Calculated properties

formula, space group, case, method, remark, result
HfO2, "Pca21, no. 29", "Mg_{Hf}–Sc_{Hf}, charge 0, spin 1/2, about C1 symmetry, nucleus: Hf with 7 O at 2.05 to 2.21 Å, 2.16 Å from the atom with the most spin", PBEsol on HSE06 geometries, "a lower, rearranged state exists; the electron may be partly the host's own", Voronoi atomic spin population ρ -0.011 electrons
α-quartz SiO2, -, "Al_{Si}–Sn_{Si}, charge 0, spin 1/2, about C1 symmetry, nucleus: O with 1 Al at 1.82 Å and 1 Sn at 1.98 Å, with the most spin", DD-PBE0 on HSE06 geometries, "HSE06, which gave the structure, may spread the hole too far", "¹⁷O Fermi contact term -57.5 MHz; axial component of the ¹⁷O hyperfine tensor, (A∥ − A_iso)/2 -131 MHz; ¹⁷O quadrupolar coupling constant CQ -13.9 MHz; Voronoi atomic spin population ρ 0.889 electrons"